DFT results

Calculations on Be migration by the vacancy mechanism in RuSi (Pm-3m) (on Ru's site, paired with a vacancy of Ru) with PBEsol on r2SCAN geometries (remark: not checked against measurements; an upper bound; activation energies built on it missed their lab check) yield a 3D migration barrier of 3.35 eV and a highest saddle-point energy for solute jumps, relative to the most stable solute–vacancy pair of 1.17 eV.
Calculations on a surface Sn atom (bonded to 5 O, and to O of the adsorbate; 1.5 Å below the adsorbate-free surface's top heavy atom; one of 2 alike) beside reacted HCOOH (split into CHO2 (on Sn) and H (on O)) on bare (110) surface of rutile SnO2 (adsorbate coverage of 0.78 per nm²) with HSE06 ΔSCF on r2SCAN+rVV10 geometries (remark: its lab check passed, but had no case like this; other products may be lower) yield a Sn 3d5/2 binding energy shift relative to the substrate peak of 0.38 eV.
Calculations on Si dangling bond (two Si and one O back bonds) near the interface of HfO2 on Si(001) with a SiO2 interlayer (0.6 Å into the Si from interface 1, the upper (001) face of Si against SiO2, total charge +1, reaction: Si-H → bare Si + H in a nearby bond) with HSE06 + transition-state theory with a kT/h prefactor (remark: one path at one site in one model; the products have a lower arrangement; this method missed its lab check) yield a log10(k_rev/s⁻¹) with zero-point energy correction at 125 °C of 6.6 and a log10(k_rev/s⁻¹) with zero-point energy correction at 400 °C of 9.4.
Calculations on atomic N adsorbed on fluorinated wurtzite ZnO(0001), with 5.6 bridging F per nm² (0.92 adsorbates per nm²) with HSE06-D3//r2SCAN+rVV10 (remark: not checked against measurements; the slab has an unscreened polarization field; a bond of the surface opens) yield an energy of adsorption, negative when adsorption is favorable of -1.77 eV and an adsorption energy referenced to half a gas-phase N2 molecule of 3.14 eV.
Calculations on the reaction Ru(EtCp)2* + O* → Ru(EtCp)* + cyclo[C(CH2CH3)(O)CHCHCHCH]* on Ru(0001) precovered with 7.5 O per nm² (1.59 nm² surface supercell) with RPBE//rev-vdW-DF2 (remark: the path may rise further; only an estimate, as no saddle converged) yield an activation barrier with respect to the separately adsorbed reactants of 1.91 eV.
Calculations on the recoil ejection of O from the surface of adsorbate-free monoclinic ZrO2(-111) (50° off-normal (outward) kick at a random open azimuth to the topmost O with 2 O-Zr bonds to the surface, 16.78 eV, one trajectory, 1.33 nm² cell, 0 K) with r2SCAN molecular dynamics yield a maximum attractive force on the departing O atom of 4.88 eV/Å, an upward shift of the oxygen atom where the force is largest of 1.15 Å, an ejection angle from the surface normal as the O clears the surface of 67 deg, a tangential kinetic energy of the oxygen atom as it breaks free of the surface of 5.42 eV, a slab kinetic energy as the O atom clears the surface of 0.76 eV and a greatest atomic displacement in the substrate at the instant the recoiling O escapes of 0.36 Å.
Calculations on the recoil ejection of Hf from the surface of rearranged form of bare monoclinic HfO2(001) (kick along the outward normal to the Hf atom, which has 5 Hf-O bonds to the surface and lies 0.92 Å below the highest atom, 1.06 nm² cell at 0 K, one trajectory after a recoil of 15.09 eV, the departing fragment being the kicked atoms with any ligands that hung on them, less any that have broken away) with r2SCAN molecular dynamics (remark: may be off, as the trajectory didn't conserve energy well) yield a Δz(t = 14.41 fs) of the outgoing fragment of 0.57 Å, a Δz(t = 26.91 fs) of the outgoing fragment of 1.01 Å, a Δz(t = 43.64 fs) of the outgoing fragment of 1.55 Å, a Δz(t = 61.62 fs) of the outgoing fragment of 2.06 Å, a Δz(t = 79.62 fs) of the outgoing fragment of 2.51 Å and a Δz(t = 104.89 fs) of the outgoing fragment of 3.02 Å.
With PBEsol (partly with r2SCAN force constants) + T-matrix and Boltzmann transport, we obtain for Ta_C in 4H-silicon carbide (4H phase, Ta displaced from the quasi-cubic C site on relaxation, +2 charge state with 1 unpaired spin, 1×10²⁰ defects per cm³, without phonon-electron scattering) (remark: the same calculation in r2SCAN missed its lab check on dopants that give free carriers; the defect's scattering is probably a little low; leaves out scattering by the defect's spin or reorientation; from a small supercell, whose images affect the defect strongly) an average rate of phonon scattering by defects at 2 THz from bond-stiffness changes alone of 0.69 ns⁻¹, an average rate of phonon scattering by defects at 3 THz from bond-stiffness changes alone of 4.1 ns⁻¹, an average rate of phonon scattering by defects at 4 THz from bond-stiffness changes alone of 20 ns⁻¹, an average rate of phonon scattering by defects at 6 THz from bond-stiffness changes alone of 190 ns⁻¹, an average rate of phonon scattering by defects at 8 THz from bond-stiffness changes alone of 190 ns⁻¹ and an average rate of phonon scattering by defects at 12 THz from bond-stiffness changes alone of 220 ns⁻¹.